DFT results

Compound; Functional; Remark; Distance from the Sb atom to its nearest neighbour, Pt (charge +1) [Å]; Bader charge of the Sb atom (charge +1) [e]; Net spin moment (charge 0) [μB]; Distance from the Sb atom to its nearest neighbour, Pt (charge 0) [Å]; Bader charge of the Sb atom (charge 0) [e]; Net spin moment (charge -1) [μB]
Sb-for-S substitution in a freestanding 1T-phase PtS2 monolayer; HSE06; such sites, shapes and spins missed their lab check; 2.68; 0.84; 1; 2.60; 0.78; 0.0